Simulation summary

Task: estimate the RPBE//rev-vdW-DF2 result for the reaction W(C6H6)2(g) + 15 O3(g) → W(s) + C6H6(g) + 6 CO2(g) + 15 O2(g) + 3 H2O(g) (remark: this method missed its lab check, putting depositions too far uphill).
Answer: electronic contribution to the reaction energy -55.38 eV, free energy change of the reaction at 200 °C, 1 bar of each gas -61.38 eV, free energy change of the reaction at 300 °C, 1 bar of each gas -62.70 eV and free energy change of the reaction at 400 °C, 1 bar of each gas -63.99 eV

Task: estimate the optB88-vdW//rev-vdW-DF2 result for the reaction Ni(EtCp)2(g) + 5 CH3CH2OH(g) → Ni(s) + 5 CH3CHO(g) + 7 C2H4(g) (remark: this method missed its lab check, putting depositions too far uphill).
Answer: electronic contribution to the reaction energy 5.35 eV, free energy change of the reaction at 200 °C, 1 bar of each gas -0.26 eV, free energy change of the reaction at 300 °C, 1 bar of each gas -1.26 eV and free energy change of the reaction at 400 °C, 1 bar of each gas -2.25 eV